crystal	case	method	remark	ΔE for filling V_O with ½F2 (q = 0 → +1, EF = E_CBM, negative if favorable) [eV]	ΔE for filling V_O with ½F2 (q = +2 → +1, EF = E_CBM, negative if favorable) [eV]
F on O's site in amorphous InGaZnO4	at an O site originally bonded to Zn at 1.92 Å, Zn at 1.95 Å, In at 2.09 Å, Zn at 2.22 Å	HSE06 (relaxed in HSE06)	a learned potential made the glass; not checked against measurements; one site in one model	-4.36	-4.79